tungsten(VI) oxide in Pnma, ion: H, by: interstitial, directions: 1 by a search for hops corrected in HSE06 (with a learned potential, which alone relaxed some or all structures) => migration barrier for interstitial H along the easiest path, by HSE06 0.14 eV
(NH4)2InCl5·H2O in Pnma by r²SCAN+rVV10 => shear modulus 10 GPa, Young's modulus 26 GPa
Hg5Cd5Te2S8 in P2_1, neutral missing Cd atom (v_Cd) by r²SCAN+rVV10 => change of the net moment by a vacancy 0.00 μB
CdNi2O4 in I41/amd, (103) surface by DFT-r2SCAN => surface energy 0.95 J/m²
RhSi in Pnma by DFT-r2SCAN => bulk modulus 212 GPa
Ba3SiO5 in I4/mcm by DFT-r2SCAN => surface energy of the lowest termination of the easiest face 0.67 J/m²
Pb2Ti4O9F2 in C2/m, Al substitutional on Ti (Al_Ti) by DFT-r2SCAN => room-temperature width of the acceptor's emission band 0.72 eV
Co3Si in Fm-3m by DFT-r2SCAN => density 7.99 g/cm³, energy above competing phases -1 meV/atom, cohesive energy 4.95 eV/atom, states at Fermi level 0.70 per eV per atom
Ni2Pd2Pt5 in I4/mmm, (107) surface by DFT-r2SCAN => surface energy 1.78 J/m²
MgF2 in P-31m by DFT-r2SCAN => bulk modulus 101 GPa; vs experiment: MgF2 (rutile, P42/mnm): bulk modulus = 97.1 GPa (single crystal, 298 K, isothermal, pressure derivative fixed at 5.1, high-pressure X-ray diffraction)
6H-gallium arsenide, (21-30)-oriented surface by DFT-r2SCAN => surface energy 0.76 J/m²; vs experiment: GaAs (F-43m): surface energy = 0.87 J/m² ((110) face, fracture energy, fracture experiments)
Na2Sn2W3O12 in I2_13, (100)-oriented surface by DFT-r2SCAN => surface energy 0.36 J/m²